First-principles data

RPBE run on OH adsorbed on TiN(111), with a full layer of O in the places of the next N, coverage 1.08 per nm², intact (remark: an idealized termination; a bond of the surface opens) finished: minimum O-Ti distance between adsorbate O and surface Ti = 1.81 Å